DFT results

the reaction WO2I* → WO2* + I* on Si-terminated tetragonal WSi2(112)
functional: RPBE//rev-vdW-DF2
activation barrier from the adsorbed reactant: 0.15 eV

splitting of SiHOH* into co-products OH* and SiH* on the (10$\bar{1}$5) face of ruthenium
functional: RPBE//rev-vdW-DF2
remark: the barrier may be far too high, as the path may not begin at the reactant's lowest pose
activation barrier from the adsorbed reactant: 0.87 eV

CH$_3$CH$_2$CH$_2$CH$_3$(a) → CH$_3$CH$_2$CH$_2$CH$_2$(a) + H(a) on the Ir(111) facet
functional: RPBE//rev-vdW-DF2
remark: the reactant is unbound in this method, so this means little
activation barrier from the adsorbed reactant: 0.81 eV

dissociation of adsorbed CH$_3$ into adsorbed CH$_2$ and H on the Ni/Si-terminated NiSi(111) surface
functional: r2SCAN+rVV10//rev-vdW-DF2
remark: the same calculation in rev-vdW-DF2 missed its lab check
activation barrier from the adsorbed reactant: 1.51 eV

reaction MoH2(EtCp)2* → MoH2(cyclo[C(CHCH3)CHCHCHCH])(EtCp)* + H* on Mo(110)
functional: r2SCAN+rVV10//rev-vdW-DF2
remark: the same calculation in rev-vdW-DF2 missed its lab check; it probably has a faster way to split
activation barrier from the adsorbed reactant: 0.30 eV
energy of the transition state relative to the gas-phase reactant: -4.93 eV

reaction Cu(iPr-amd)* → Cu(CH3CH(CH3)NC(CH3)NC(CH3)CH3)* + H* on Cu(111), iPr-amd: N,N'-diisopropylacetamidinate
functional: optB88-vdW//rev-vdW-DF2
remark: the same calculation in rev-vdW-DF2 missed its lab check
activation barrier from the adsorbed reactant: 0.83 eV
energy of the transition state relative to the gas-phase reactant: -2.29 eV

CH$_2$CHC(O)CHCHCHCH(a) → CH$_2$CHC(O)CHCHCHC(a) + H(a) on the Ni(111) facet
functional: RPBE//rev-vdW-DF2
remark: close to its periodic image, so may depend on the cell's size
activation barrier from the adsorbed reactant: 0.65 eV

dissociation of adsorbed CH$_2$NH into adsorbed CH$_2$ and NH on the Si-terminated NbSi$_2$(10$\bar{1}$2) surface
functional: optB88-vdW//rev-vdW-DF2
remark: the same calculation in rev-vdW-DF2 missed its lab check; the surface itself rearranges
activation barrier from the adsorbed reactant: 0.84 eV
energy of the transition state relative to the gas-phase reactant: -1.03 eV

the reaction TaI2* → TaI* + I* on N-terminated ε-TaN(10-11)
functional: RPBE//rev-vdW-DF2
remark: the top lies below the separated reactants or products
activation barrier from the adsorbed reactant: -0.03 eV

reaction Al(N(CH3)2)(CH3)* → Al(CH3)* + N(CH3)2* on W(110)
functional: RPBE//rev-vdW-DF2
activation barrier from the adsorbed reactant: 0.29 eV

dissociation of adsorbed MoONCl$_2$ into adsorbed MoONCl and Cl on Mo/N-terminated β-Mo$_2$N(001)
functional: RPBE//rev-vdW-DF2
activation barrier from the adsorbed reactant: 0.13 eV

dissociation of adsorbed C$_2$H$_5$ into adsorbed C$_2$H$_4$ and H on Co/Si-terminated CoSi(100) at a preadsorbed Si coverage of 15.4 nm⁻², periodic surface cell of 1.17 square nanometres
functional: r2SCAN+rVV10//rev-vdW-DF2
remark: the same calculation in rev-vdW-DF2 missed its lab check on clean surfaces' barriers; the surface itself rearranges; the layer rearranges into a higher form than its reference, and a lower one may exist; the energy of spin polarization is rev-vdW-DF2's; the slab's lower magnetic state isn't used
activation barrier from the adsorbed reactant: 1.82 eV
reverse activation barrier from the separately adsorbed products: 2.04 eV

the reaction cyclo[CCHCHCHCH]* → cyclo[CCCHCHCH]* + H* on Al-terminated γ-TiAl(110)
functional: RPBE//rev-vdW-DF2
activation barrier from the adsorbed reactant: 0.13 eV

elementary step SiH$_3$SiH$_2$SiH$_2$* → SiH$_3$SiH$_2$* + SiH$_2$* on Si-terminated PtSi(011) (b < a < c setting)
functional: r2SCAN+rVV10//rev-vdW-DF2
remark: the same calculation in rev-vdW-DF2 missed its lab check
activation barrier from the adsorbed reactant: 0.67 eV

splitting of CHCHCHCHCCHC* into co-products CHCHCCHC* and C$_2$H$_2$* on the (111) face of rhodium
functional: rev-vdW-DF2
remark: this method missed its lab check
activation barrier from the adsorbed reactant: 1.16 eV

the reaction Al(Me-amd)(C2H5)* → Al(Me-amd)* + C2H5* on Al/Ni-terminated NiAl(110), Me-amd: N,N'-dimethylacetamidinate
functional: RPBE//rev-vdW-DF2
activation barrier from the adsorbed reactant: 0.59 eV

SiHN(C(CH$_3$)(NCH(CH$_3$)$_2$))(CH(CH$_3$)$_2$)* → iPr-amd* + SiH* on the Si-terminated CoSi$_2$(111) surface, iPr-amd: N,N'-diisopropylacetamidinate
functional: r2SCAN+rVV10//rev-vdW-DF2
remark: the same calculation in rev-vdW-DF2 missed its lab check
activation barrier from the adsorbed reactant: 1.11 eV

reaction Ni(Me-amd)* → Ni* + Me-amd* on Si-terminated NiSi2(111), Me-amd: N,N'-dimethylacetamidinate
functional: RPBE//rev-vdW-DF2
remark: a much lower path may exist
activation barrier from the adsorbed reactant: 1.29 eV

the reaction Al(C2H5)2(EtCp)* → Al(C2H5)(EtCp)* + C2H5* on Al-terminated RuAl(100)
functional: RPBE//rev-vdW-DF2
activation barrier from the adsorbed reactant: 0.44 eV
energy of the transition state relative to the gas-phase reactant: 0.54 eV

the reaction CH3CHCH2* → CH3CHCH* + H* on Ni-terminated δ-Ni2Si(100) (axes b < a < c)
functional: r2SCAN+rVV10//rev-vdW-DF2
remark: the same calculation in rev-vdW-DF2 missed its lab check
activation barrier from the adsorbed reactant: 0.90 eV
energy of the transition state relative to the gas-phase reactant: -0.65 eV

MoOCl$_3$_ads → MoOCl$_2$_ads + Cl_ads on silicon-terminated tetragonal MoSi$_2$(112)
functional: rev-vdW-DF2
remark: this method missed its lab check; it probably has a faster way to split
activation barrier from the adsorbed reactant: 0.04 eV
energy of the transition state relative to the gas-phase reactant: -3.10 eV

the reaction Al(N(CH3)2)3Cl* → Al(N(CH3)2)3* + Cl* on Al/Sc-terminated Al3Sc(111)
functional: r2SCAN+rVV10//rev-vdW-DF2
remark: the same calculation in rev-vdW-DF2 missed its lab check
activation barrier from the adsorbed reactant: 0.71 eV

the reaction SiCl2OC(CH3)(CHC(CH3)(O))* → acac* + SiCl2* on Si-terminated IrSi(011) (axes b < a < c), acac: acetylacetonate
functional: r2SCAN+rVV10//rev-vdW-DF2
remark: the same calculation in rev-vdW-DF2 missed its lab check
activation barrier from the adsorbed reactant: 0.81 eV

the reaction SiH3SiH* → SiH3* + SiH* on Si/Ti-terminated C54-TiSi2(131) (axes a < b < c)
functional: rev-vdW-DF2
remark: this method missed its lab check; an adsorbate has partly split
activation barrier from the adsorbed reactant: 0.08 eV